Simulation summary

Si on Hf's site near the interface of monoclinic HfO2(001) on amorphous SiO2, distance from interface 1 into m-HfO₂: 1.3 Å, site bonded to 7 oxygen atoms; r²SCAN (remark: one site in one model; involves a charge at which the stack's own anions bond to each other; the same calculation in HSE06 missed its lab check); height of the +2/0 charge-state transition level above the valence band maximum of monoclinic HfO₂ 0.37 eV